Task: estimate the DFT-PBEsol result for the (001) surface of tetrarooseveltite (bismuth(III) arsenate) (5.8 Å thick film).
Answer: CBM depth below vacuum 4.58 eV

Q: What does MACE-MPA-0 (machine-learned potential) give for neutral silicon on the carbon site (site 1 of 6) in PbSi5C6 (P3m1) (36-site supercell, all Δμ = 0 relative to the elemental phases)?
A: The formation energy E_f is 3.52 eV.

Task: estimate the DFT (LDA) result for N substituting for O (6-fold site) in tetragonal SrTiO3 (I4/mcm) (16.7% N).
Answer: total magnetic moment per cell 0.945 Bohr magnetons and max. atomic spin moment ms 0.493 Bohr magnetons

Task: estimate the DFT-PBEsol result for the (010) surface of ordered Hg0.75Zn0.25Se0.5Te0.5 (Cm) (8.7 Å thick film).
Answer: CBM depth below vacuum 4.38 eV

Q: What does DFT-PBEsol give for a neutral missing sulfur atom in SrMg2CS (P3m1) (30-site supercell, all Δμ = 0 relative to the elemental phases)?
A: The formation energy E_f is 4.05 eV.

Task: estimate the SCAN result for a neutral missing zirconium atom in ZrPtSSe3 (P3m1) (supercell size: 24 atoms).
Answer: electronic density of states near the Fermi level (within about 0.4 eV) 0.423 states/eV per atom

Task: estimate the SevenNet-0+D3(BJ) (machine-learned potential) result for Bi substituting for Se in InGaSeTe (R3m) (under +1% of biaxial strain in the (0001) plane (on the ordered crystal's own axes), 1 in 7).
Answer: ΔE_sub 1.04 eV

Q: What does DFT-PBE give for the (110) surface of ordered Hf0.25Ti0.75 (Pmmm) (7.3 Å thick film)?
A: The work function φ is 4.51 eV.